DFT results

interstitial F in amorphous In-Ga-Zn oxide (In:Ga:Zn = 1:1:4), at a site where it rests at charge -1 as a fluoride ion, with F bonded to Zn at 2.12 Å, In at 2.20 Å, In at 2.45 Å, Fermi level at the conduction band minimum, against ½F2 by r2SCAN (remark: a learned potential made the glass; not checked against measurements; one site in one model) → formation energy (charge -1) -3.42 eV
gas-phase dissociation YCl2(NEt2) → YCl(NEt2) + Cl by B2GP-PLYP-D3(BJ)//ωB97X-D3(BJ) (remark: not checked against measurements) → bond dissociation energy at 0 K 5.40 eV
bixbyite indium sesquioxide (Ia-3), complex of nitrogen incorporated on the oxygen sublattice and molybdenum incorporated on the indium sublattice, charge +2, on the In site with 6 O at 2.13 to 2.23 Å, atom: N with 1 Mo at 1.75 Å and 3 In at 2.36 to 2.45 Å, part of the defect by HSE06 ΔSCF on r2SCAN geometries (remark: such values missed their lab check) → core-level N 1s binding-energy shift (relative to N on O's site at charge -1) 2.79 eV
Cl transport along the Σ9 (114)[1-10] symmetric tilt GB in bcc Mo by PBEsol (remark: the same calculation in r2SCAN missed its lab check) → activation energy including any defect formation (along [1-10]) 1.23 eV, activation energy including any defect formation (along [22-1]) 3.07 eV, activation energy in the easiest direction minus the bulk's -1.93 eV, activation energy in the easiest direction minus the bulk's, plus the segregation energy -4.25 eV